Calculated properties

Compound  Space group  System  Theory  Remark  Result
PdSn4  Ccce  +3% uniaxial strain along [100]  MS1  doubtful: the cell may not be fully relaxed  total energy per atom referenced to zero strain 6.140 meV atom⁻¹; uniaxial stress (tension positive) 2.331 GPa
C7H10O5  P1, No. 1  -  LDA  doubtful  effective mass of electrons 5.21 mₑ
Sc5Ge3  P63/mcm  +0.8% uniaxial strain along [1-100]  r2SCAN  -  volume per atom 20.2 Å³/atom
Na2Li2IrO4  C2/m  -  r2SCAN  -  heat of formation -1.56 eV atom⁻¹